DFT results

We ran r2SCAN on intermetallic Ba₂PdAg₃ [Fmmm] and found that its real dielectric function ε1(633 nm) is -2.1 and its dielectric loss factor ε″ at 633 nm wavelength is 12.
When intermetallic La₆Ru₂Pd [C2/m] is calculated with r2SCAN, the reflectance at a wavelength of 450 nm is 51 %, the reflectance at a wavelength of 550 nm is 52 %, the reflectance at a wavelength of 633 nm is 50 % and the reflectance at a wavelength of 650 nm is 49 %.
We ran HSE06 on Sr₂InGeS₅ [Cmc2₁] and found that its computed E_gap is 0.00 eV.
When intermetallic Fe₃Co₅ [Amm2] is calculated with r2SCAN, the Co–Co nearest-neighbor distance is 2.43 Å and the minimum Fe–Co interatomic distance is 2.43 Å.